Simulation summary

When titanium at the germanium position (TiGe) in α-quartz germanium dioxide (charge state +1, total spin 1/2, approximate point group C1) is calculated with DD-PBE0 on HSE06 geometries (remark: a lower, rearranged state exists), the net spin on all the Ge atoms is -0.01 electrons, the net spin on all the O atoms is 1.05 electrons and the net spin on all the Ti atoms is -0.04 electrons.
When zinc blende AlN with Be on 25% of the cation sites and Sn on 25% of the cation sites (stress-free, one quasi-random Al24Be12Sn12N48 cell) is calculated with DFT-PBEsol (remark: not checked against measurements), the lattice constant a is 4.421 Å.
When a zinc–fluorine defect pair (ZnGa–FO) in beta-gallium oxide (charge +1, spin 1/2, on the Ga site with 4 O at a mean 1.84 Å and the O site with 3 Ga at a mean 1.91 Å, about C1 symmetry, nucleus: O with 3 Ga at 1.88 to 2.04 Å, 2.39 Å from the atom with the most spin) is calculated with r²SCAN on HSE06 geometries (remark: in a test radical the isotropic part was over 25% off the all-electron value), the isotropic ¹⁷O hyperfine coupling a is -62.3 MHz and the axial ¹⁷O hyperfine coupling b (A∥ = a + 2b) is -46.7 MHz.
When one Hf atom on free-standing monolayer 1H-MoS2 with Re in place of one Mo is calculated with r²SCAN+rVV10 (remark: this method missed its lab check), the energy relative to the free atom (at the transition state for passing through) is -2.33 eV, the energy relative to bulk Hf (at the transition state for passing through) is 4.36 eV and the energy relative to an adatom on the pristine sheet (at the transition state for passing through) is 0.47 eV.